First-principles data

MgCo2AsP (I4mm) / HSE06 / volume: 13.3 Å³/atom